crystal; system; theory; remark; reaction enthalpy at 298 K [kJ/mol]
the gas-phase reaction RuCp2 + Si(NH2)4 → Ru(NH2)Cp + Si(NH2)3(cyclo[CHCHCHCHCH]); "second reactant: a molecular model of an amino group; surface modeled: silicon nitride"; PW6B95-D3(BJ)//ωB97X-D3(BJ); not checked against measurements; 349.3